Computed values

| Formula | Symmetry | expt. | Functional | Result |
|---|---|---|---|---|
| ordered Si₀.₇₅Ge₀.₂₅O₂ | P-4m2, No. 115 | - | DFT (PBEsol) | volumetric mass density 2.191 g/cm^3; average distance from each atom to its closest neighbor 1.619 Å; lattice parameter a 5.337 Å; c-axis lattice parameter 7.582 Å; mean separation ⟨d⟩ between silicon and its 4 closest neighbors 1.612 Å; mean separation ⟨d⟩ between germanium and its 4 closest neighbors 1.711 Å |
| Nb1 O4 Sb1 | Pmn2₁, No. 31 | Nb1 O4 Sb1 (stibiocolumbite, Pna21): density 5.728 g/cm³ (calculated from X-ray cell) | PBE+D3(BJ) | volumetric mass density 5.049 g/cm^3; average distance from each atom to its closest neighbor 1.917 Å; lattice parameter a 3.940 Å; unit cell dimension b 7.490 Å; c-axis lattice parameter 6.211 Å; mean separation ⟨d⟩ between antimony and its 4 closest neighbors 2.127 Å |
| C2 Ga1 Pb1 Y6 | P4/mmm, No. 123 | - | DFT-LDA | volumetric mass density 6.321 g/cm^3; average distance from each atom to its closest neighbor 2.586 Å; lattice parameter a 4.786 Å; c-axis lattice parameter 9.569 Å; mean separation ⟨d⟩ between carbon and its 6 closest neighbors 2.394 Å |
| TiCrN2 | P-6 | - | DFT (PBEsol) | volumetric mass density 5.755 g/cm^3; average distance from each atom to its closest neighbor 1.961 Å; lattice parameter a 4.896 Å; c-axis lattice parameter 5.332 Å; mean separation ⟨d⟩ between chromium and its 6 closest neighbors 1.995 Å |
| Al7 In2 Ni6 | R3, No. 146 | - | DFT (PBE) | volumetric mass density 5.758 g/cm^3; average distance from each atom to its closest neighbor 2.462 Å; lattice parameter a 7.109 Å; c-axis lattice parameter 15.23 Å; mean separation ⟨d⟩ between indium and its 6 closest neighbors 2.659 Å; mean separation ⟨d⟩ between aluminum and its 6 closest neighbors 2.541 Å |
| Li4BrCl3 | Pm-3m | - | DFT (PBEsol) | volumetric mass density 2.585 g/cm^3; average distance from each atom to its closest neighbor 2.581 Å; lattice parameter a 5.161 Å; mean separation ⟨d⟩ between chlorine and its 6 closest neighbors 2.581 Å; mean separation ⟨d⟩ between bromine and its 6 closest neighbors 2.581 Å |
| Ca2 Cd6 Ge1 Si1 | P4mm, No. 99 | - | DFT (PBEsol) | volumetric mass density 6.245 g/cm^3; average distance from each atom to its closest neighbor 2.760 Å; lattice parameter a 6.169 Å; c-axis lattice parameter 5.976 Å; mean separation ⟨d⟩ between silicon and its 5 closest neighbors 2.662 Å; mean separation ⟨d⟩ between germanium and its 5 closest neighbors 2.715 Å |
| Ba1 O9 Sr2 Zr3 | P-3m1, No. 164 | - | DFT (PBE) | volumetric mass density 5.472 g/cm^3; average distance from each atom to its closest neighbor 2.258 Å; lattice parameter a 5.935 Å; c-axis lattice parameter 7.265 Å; mean separation ⟨d⟩ between barium and its 12 closest neighbors 2.983 Å; mean separation ⟨d⟩ between strontium and its 12 closest neighbors 2.959 Å |
| YCd4SbS2O2 | P4/mmm | - | DFT (PBE) | volumetric mass density 5.751 g/cm^3; average distance from each atom to its closest neighbor 2.473 Å; lattice parameter a 5.100 Å; c-axis lattice parameter 8.396 Å; mean separation ⟨d⟩ between oxygen and its 4 closest neighbors 2.431 Å; mean separation ⟨d⟩ between sulfur and its 4 closest neighbors 2.570 Å |
| Si4C2SnGe | I-4 | - | DFT (PBEsol) | volumetric mass density 4.316 g/cm^3; average distance from each atom to its closest neighbor 2.069 Å; lattice parameter a 5.102 Å; c-axis lattice parameter 9.686 Å; mean separation ⟨d⟩ between germanium and its 4 closest neighbors 2.409 Å; mean separation ⟨d⟩ between tin and its 4 closest neighbors 2.509 Å |
| Pt2GeSi | Pmn21 | - | DFT (PBEsol) | volumetric mass density 13.10 g/cm^3; average distance from each atom to its closest neighbor 2.460 Å; lattice parameter a 3.629 Å; unit cell dimension b 5.708 Å; c-axis lattice parameter 6.011 Å; mean separation ⟨d⟩ between platinum and its 10 closest neighbors 2.704 Å |
| Bi1 Sc3 Se2 Te4 | Pm, No. 6 | - | DFT (PBE) | volumetric mass density 5.323 g/cm^3; average distance from each atom to its closest neighbor 2.800 Å; lattice parameter a 7.189 Å; unit cell dimension b 4.142 Å; c-axis lattice parameter 10.84 Å; β angle of the conventional unit cell 101.8 degrees |